Computed values

The (22-43) surface of C40 TaSi2 [P6222] was studied in r2SCAN+rVV10, where its surface formation energy equals 2.50 J/m2. orthorhombic W<sub>3</sub>O<sub>8</sub> [Pbam, #55] was studied in r2SCAN meta-GGA, where its width of the transparency window above the lowest plasmon equals 1.28 eV, its spectral width of the hyperbolic region equals 0.34 eV, its chroma C* equals 58, its L* colour parameter equals 75, its a* (redness/greenness) equals -5 and its b* (yellowness/blueness) equals 57.